First-principles data

Within LAK on r2SCAN geometries, a Zn atom (bonded to 3 O; to 4 O without the defect; 2.22 Å from the defect) at an O vacancy (charge 0; the missing O was bonded to 2 In and 3 Zn; nearest metals Zn at 1.7 Å, In at 2.0 Å, Zn at 2.2 Å, Zn at 2.6 Å and In at 2.6 Å) in amorphous In-Zn oxide (In:Zn = 1:1) (remark: such values missed their lab check; a learned potential made the glass; the sign means little, as η is near 1) is found to have a ⁶⁷Zn NQCC (C_Q) of 43.8 MHz.

Within DFT (r2SCAN), a substrate-free layer, 0.71 nm thick, parallel to the (111) plane of cubic Al$_3$Sc (space group Pm-3m) (slab of 3 atomic layers, ordered N adlayer (3.5 atoms/nm²) on the top surface, 300 K, transport along [1-21]) (remark: not checked against measurements) is found to have a ballistic conductance per unit width at E − E$_F$ = -0.2 eV of 4.01 G₀/nm, a ballistic conductance per unit width at E − E$_F$ = -0.1 eV of 4.00 G₀/nm, a ballistic conductance per unit width at E − E$_F$ = +0.1 eV of 3.47 G₀/nm and a ballistic conductance per unit width at E − E$_F$ = +0.2 eV of 3.56 G₀/nm.

The reaction O-H* + Ru(EtCp)2 → O-Ru(EtCp)* + EtCpH (Ru(EtCp)2 = bis(ethylcyclopentadienyl)ruthenium) at a full inhibitor layer of (dimethylamino)trimethylsilane (bound by SiMe3(NMe2) + H* → SiC3H9* + C2H7N; 2.5 per nm²), less one molecule per cell, on disordered RuO$_2$ layer on Ru(0001), with 3.8 OH per nm² (a model of ruthenium's native oxide) (A = 1.57 nm² per cell) was studied in optB88-vdW//r2SCAN+rVV10 (remark: not checked against measurements; its electronic state is in doubt; one patch of a glass that a learned potential made; the separated products may be too high), where its overall energy change of reaction from isolated reactants to isolated products equals 0.38 eV.

Within PBEsol ΔSCF on HSE06 geometries, a Ga atom (bonded to 4 P at 2.38 to 2.39 Å; 2.1 Å into the In0.5Ga0.5P from the interface) in a stack of fully strained In$_{0.5}$Ga$_{0.5}$P on (001) GaAs (remark: atoms' shifts narrowly missed their lab check; one small model of the interface; the alloy is an ordered stand-in; includes this model's interface dipole) is found to have a ΔBE(Ga 2p) vs. the GaAs interior mean of 0.11 eV, an initial-state ΔBE(Ga 2p) vs. mean line in the GaAs interior of 0.03 eV and a final-state contribution to the Ga 2p core-level shift relative to the mean line inside the GaAs of 0.08 eV.

Al5Mo (space group R-3c) was studied in PBEsol + defect scattering theory (remark: not checked against measurements; this defect holds the excess only above a site fraction of about 8e-06 at 400 °C), where its residual resistivity per at.% of excess Mo, dilute limit, Mo antisites on the 12c Al site equals 52.9 μΩ-cm.

the gas-phase dissociation Hf(iPr)Cl3 → HfCl3 + iPr was studied in B2GP-PLYP-D3(BJ)//ωB97X-D3(BJ) (remark: not checked against measurements), where its BDE(0 K) equals 3.08 eV.

Within PBE0-D3(BJ)//ωB97X-D3(BJ), the reactant complex of the gas-phase reaction HfCpCl3 + Si(OOH)(OSiH3)3 → Hf(OOSi(OSiH3)3)CpCl2 + HCl (singlet; second reactant: a molecular model of a hydroperoxide; surface modeled: silica) (remark: not checked against measurements) is found to have a ΔH(298 K) relative to separated reactants of -52.4 kJ/mol.

Within transition-state theory on rev-vdW-DF2//r2SCAN+rVV10, the etch step *CoCl + *Cl → CoCl2(g) (the Co is an adatom, and takes Cl from the terrace) on (0001) surface of cobalt carrying 1.2 Cl per nm² on the terrace (surface area of 0.84 nm² per cell) (remark: not checked against measurements; a higher saddle may lie on the way; the products lie above the transition state) is found to have a log10 of the rate constant for crossing the barrier (in s⁻¹) at 25 °C of 6.6, a log10 of the rate constant for crossing the barrier (in s⁻¹) at 250 °C of 9.3 and a log10 of the rate constant for crossing the barrier (in s⁻¹) at 600 °C of 10.7.

MoO2Cl2 adsorbed on a full inhibitor layer of butyl(dimethylamino)dimethylsilane (bound by SiMe2(nBu)(NMe2) → SiC8H20N* + ½ H2; 2.0 per nm²), less one molecule per cell, on bare molybdenum(110) (A = 1.54 nm², P = 10 Pa) was studied in transition-state theory on rev-vdW-DF2//r2SCAN+rVV10 (remark: not checked against measurements; with estimated vibrations), where its log10 θ$_{eq}$ of the intact molecule at 400 °C, neglecting reactions equals 0.0.

Within r2SCAN+rVV10, a C atom (in CH3; bonded to 3 H, and to 2 Rh of the surface) of reacted GaMe3 (split into CH3Ga (on Rh) and 2 × CH3 (on Rh)) on clean (111) surface of rhodium (surface coverage 1.01 nm⁻²) (remark: other products may be lower) is found to have a shortest C–H bond of 1.09 Å, a longest C–H bond length of 1.16 Å, a smallest r(C–Rh) to a substrate atom of 2.12 Å, a longest adsorbate–surface C–Rh bond of 2.30 Å and a height above the topmost non-hydrogen atom of the adsorbate-free surface of 1.9 Å.

Within DD-RSH-CAM, Te on Ge's site in diamond-cubic Ge (space group Fd-3m) is found to have a Te–Ge nearest-neighbour bond length for charge +1 of 2.68 Å, a displacement of Te from the lattice site in charge state +1 of 0.04 Å, a Te–Ge nearest-neighbour bond length for charge 0 of 2.68 Å and a displacement of Te from the lattice site in charge state 0 of 0.45 Å.

Within binary-encounter-Bethe (BEB) theory on Hartree-Fock orbitals with an ωB97M-V threshold, gaseous MoCl3(OMe) (name: trichloro(methoxo)molybdenum) (remark: not checked against measurements; Hartree-Fock's electronic state may differ from DFT's) is found to have a total ionization cross section at an incident electron energy of 10 eV of 0.105 Å², a total ionization cross section at an incident electron energy of 12 eV of 0.287 Å², a total ionization cross section at an incident electron energy of 15 eV of 1.58 Å², a total ionization cross section at an incident electron energy of 20 eV of 5.39 Å², a total ionization cross section at an incident electron energy of 30 eV of 10.9 Å² and a total ionization cross section at an incident electron energy of 50 eV of 15.6 Å².